[BLYP] FeLiN (P63mc, no. 186), (11-20)-oriented surface, 5.9 Å film (remark: doubtful: it includes the strain energy of another functional's geometry): specific surface energy = 1.44 J m⁻²
[r2SCAN+rVV10] hcp Tc (P63/mmc), (10-10) surface, 7.1 Å film (remark: doubtful: it includes the strain energy of another functional's geometry): specific surface energy = 3.08 J m⁻²